First-principles data

- Hf4WC2N3 (space group I4mm, no. 107): SevenNet-l3i5 (machine-learned potential) E_form -1.2 eV per atom
- GeIn2Te4 (space group R-3m, no. 166): r²SCAN+rVV10 E_form -0.3 eV per atom
- MgCd3ZnS3Se2 (space group P1, no. 1), P1 ordered phase, 45% dissimilar pairs: WC (remark: doubtful: it includes the strain energy of another functional's geometry) E_form -0.8 eV per atom
- Sn7Pb2Si5 (space group R3m, no. 160): DFT-r2SCAN E_form 0.2 eV per atom
- FePtAuCu (space group I-4m2, no. 119): MS2 E_form -0.1 eV per atom
- K2Al2Se3S (space group Pm, no. 6): DFT-r2SCAN E_form -1.3 eV per atom
- Ba2TiSnO6 (space group P4/mmm, no. 123): DFT (LDA) E_form -3.1 eV per atom
- Zr3VSb2As2 (space group P-6m2, no. 187): SevenNet-0 (machine-learned potential) E_form -0.8 eV per atom